Task: estimate the vdW-DF-C09 result for CdCl2-type NiCl2.
Answer: lowest zone-centre optic mode frequency (negative when imaginary) 182.0 1/cm

Task: estimate the PET-OMat-S (machine-learned potential) result for Rh3PtNi2Al6 (P4mm).
Answer: lowest zone-centre optic mode frequency (negative when imaginary) 52.66 1/cm